Simulation summary

formula & space group & case & functional & remark & result \\
\hline
Ga$_{2}$AlPAs$_{2}$ & Imm2 & - & DFT (PBE) & - & isotropic aggregate V$_{P}$ 5.445 km/s; aggregate shear-wave velocity V$_{S}$ 3.193 km/s; Debye temperature Θ$_{D}$ from the average sound velocity 372.2 K \\
HfTiN(010) surface & Cmmm & 11.2 Å film & AM05 & - & E$_{vac}$ − E$_{F}$ 3.0 eV \\
Ga$_{2}$Al$_{4}$PAs$_{5}$ & P3m1 & neutral Ga on the As site (GaAs) (site 4 of 5), 36-atom cell, from the pure elements & DFT (PBE) & doubtful: it includes the strain energy of another functional's geometry & E$_{f}$ 3.0 eV \\
ordered Ge$_{0.25}$Si$_{0.75}$O$_{2}$ & Cmmm & neutral Si vacancy (VSi) (site 1 of 2), 24-atom cell & DFT (r2SCAN) & - & total magnetization of the cell 3.97 Bohr magnetons; largest single-site spin moment (m$_{max}$) 0.495 Bohr magnetons \\
PbSi5Ge6 & P3m1 & Bi substituting for Ge (site 2 of 6), 1 in 18 & DFT-LDA & doubtful: it includes the strain energy of another functional's geometry & energy of substitution 1.3 eV \\
ordered CoGe$_{0.25}$Si$_{0.75}$ & R3 & neutral Co vacancy (VCo) (next to 6 Co, 1 Ge and 6 Si), 32-atom cell & DFT-LDA & - & computed electronic gap between occupied and empty levels 0.000 eV \\
BaAl$_{2}$Si$_{2}$(010) surface & Pnma & 4.3 Å film & revPBE & doubtful: it includes the strain energy of another functional's geometry & surface energy γ 0.8 J m⁻² \\
WC-type NbN & P-6m2 & (11-20) surface, 5.9 Å film & DFT (PBEsol) & - & density of states within about 0.2 eV of the Fermi energy 0.627 states/eV per atom \\
Pb$_{2}$TiSnO$_{6}$ & I4mm & F replacing O (FO) (next to 1 Sn), 8.33% F & PW91 & - & computed widest band gap in the vicinity of the Fermi level 1.242 eV; computed electronic gap between occupied and empty levels 0.199 eV \\
LuF$_{3}$(11$\bar{2}$0) surface & P$\bar{3}$m1 & 5.8 Å film & WC & - & ionization potential 7.8 eV \\
TiAl(11$\bar{2}$0) surface & P$\bar{6}$m2 & 8.5 Å film & DFT-LDA & - & E$_{vac}$ − E$_{F}$ 3.6 eV \\
zinc-blende AlP & F$\bar{4}$3m & neutral Al on the P site (AlP), 32-atom cell, P-rich & DFT (PBE) & - & E$_{f}$ 5.7 eV \\